According to MACE-MPA-0 (machine-learned potential), Ca4AsPO (P4/mmm) (2/2 SL) has a ΔEf of -1.7 eV atom⁻¹.

According to optB88-vdW, Mo2TeSSe2 (R3m) (1/1 SL) has a computed energy band gap of 0.2 eV.